compound & space group & system & theory & remark & result & experimental value \\
\hline
lanthanum yttrium oxide & P2$_{1}$/m & (010) surface plane, 7.5 Å film & r2SCAN & - & CBM depth below vacuum 1.0 eV & - \\
PtNi2 & P-3m1 & Ag substituting for Ni, under -3% of biaxial strain in the (0001) plane ({111} on the underlying cubic axes), 12.5% Ag & PBEsol & - & electronic density of states near the Fermi level (within about 0.4 eV) 1.318 states/eV per atom; spin polarization around the Fermi energy -56.26 %; net spin magnetisation per cell 5.306 μ_B; largest local magnetic moment (spin contribution) 0.717 μ_B & - \\
hexagonal zinc telluride & P6$_{3}$mc & (11-20) surface plane, 10.7 Å film & HSE06@PBE & - & IP 5.7 eV & ZnTe (cubic): ionisation energy 5.76 eV (298 K, photoelectric threshold) \\
Zn2SnGeS6 & R3 & - & PET-MAD-S 1.6+D3(BJ) (machine-learned potential) & doubtful: the cell and its end members may not have kept one structure & E$_{mix}$ (ref. ZnSnS$_{3}$ and ZnGeS$_{3}$, both R3c) 7.300 meV atom⁻¹ & - \\
Ga$_{4}$Se$_{3}$S & P3m1 & neutral S on the Se site (site 4 of 6), 48-atom cell, from the pure elements & PBEsol+D3(BJ) & doubtful: it includes the strain energy of another functional's geometry & defect formation enthalpy ΔH$_{f}$ -0.4 eV & - \\
MgZn$_{2}$O$_{3}$ & Cmc2$_{1}$ & substitutional Ni on the Zn site (site 2 of 2), 1 in 8 & r2SCAN+rVV10 & doubtful: it includes the strain energy of another functional's geometry & ΔE$_{sub}$ 1.7 eV & - \\
rutile-type silica & - & (001) surface plane, 8.1 Å film & PBE & - & CBM depth below vacuum 4.2 eV & SiO2 (amorphous): electron affinity 0.9 eV (298 K) \\
Sn$_{2}$Si$_{3}$C$_{4}$Ge & P3m1 & - & PBE & - & lattice parameter a 3.440 Å; lattice constant c 14.44 Å & - \\
Co2ZrSi2 & I4/mmm & (100) surface, 5.6 Å film & PBEsol & - & work function Φ 4.6 eV & - \\
YInSc$_{3}$AlN$_{6}$ & Cm & - & PBE & - & calculated E$_{gap}$ 0.9 eV & - \\
GaBAl2As2Sb2 & Cm & (010) surface, 10.0 Å film & LDA & - & IP 5.2 eV & - \\
HfNbCN & P4/mmm & neutral Nb on the Hf site, 32-atom cell & PBE & - & electronic density of states near the Fermi level (within about 0.4 eV) 0.362 states/eV per atom & - \\
Si$_{2}$GeN$_{4}$ & P2$_{1}$/m & (010) surface plane, 4.4 Å film & LDA & doubtful: it includes the strain energy of another functional's geometry & surface energy γ 3.0 J m-2 & - \\
TiAu$_{4}$ & I4/m & - & LDA & - & V/N 16 Å³/atom & - \\
ZrTiSi$_{2}$ & Pmc2$_{1}$ & - & PET-OMat-S (machine-learned potential) & - & bulk elastic modulus 140 GPa & - \\
chalcopyrite AgInSe2 & I-42d & - & r2SCAN & - & lattice parameter a 6.151 Å; lattice constant c 11.87 Å; volumetric mass density 5.627 g cm⁻³; nearest-neighbor distance averaged over all atoms 2.621 Å; min. internuclear distance 2.609 Å & a = 6.102, c = 11.69 Å (chalcopyrite, 298 K), density 5.81 g/cm³ (chalcopyrite, X-ray) \\
Ba$_{2}$SrPbTi$_{4}$O$_{12}$ & Cm & - & HSE06 & - & calculated E$_{gap}$ 3.7 eV & - \\
Pb2SSe & - & sheet & LDA & doubtful & CBM depth below vacuum 3.4 eV & - \\
BaSrSi4 & I-4m2 & - & vdW-DF2 & - & electronic density of states near the Fermi level (within about 0.4 eV) 0.306 states/eV per atom & - \\
rock-salt YSb & Fm-3m & (001) surface, 9.2 Å film & PBEsol & - & surface energy γ 0.7 J m-2 & - \\
monoclinic indium monoselenide & C2/m & - & LDA & - & V/N 25 Å³/atom & - \\
B$_{2}$NP & R3m & neutral vacancy on the P sublattice, 52-atom cell & r2SCAN & - & average displacement of first-nearest-neighbor atoms away from the defect site -0.215 Å; greatest distance moved by any host atom 0.384 Å & - \\
ZnGeN2 & R3m & (11-20) surface, 6.4 Å film & PBE & - & IP 5.6 eV & - \\
zinc-blende aluminum nitride & - & (110) surface plane, 6.2 Å film & PBEsol & - & nearest-neighbor distance averaged over all atoms 1.830 Å; film thickness (nucleus to nucleus) 4.645 Å; min. internuclear distance 1.794 Å & - \\
RhCo & P63/mmc & (10-10) surface, 6.8 Å film & PBEsol & - & work function Φ 5.0 eV & - \\
MnFe$_{3}$ & P4/mmm & - & PBEsol & - & V/N 11 Å³/atom & - \\
Mo$_{2}$S$_{3}$Se & Cm & two-dimensional structure, 2 layers & HSE06@PBE & - & calculated minimum direct band gap 1.783 eV & - \\
Pb$_{3}$CdS$_{4}$ & R-3m & (11-20) surface plane, 8.3 Å film & PBE & - & IP 4.9 eV & - \\
In$_{2}$SbI & P6$_{3}$mc & two-dimensional structure, 2 layers & r2SCAN+D3(BJ) & doubtful & CBM depth below vacuum 3.8 eV & - \\
Al$_{2}$TeSe & R3m & two-dimensional structure, 1 layer & PBE+D3(BJ) & doubtful & CBM depth below vacuum 3.8 eV & - \\
YB4 & P4/mbm & (100) surface, 7.1 Å film & PET-MAD-S 1.6 (machine-learned potential) & - & surface energy γ 2.5 J m-2 & - \\
zinc-blende SiGe & - & - & LDA & - & V/N 21 Å³/atom & - \\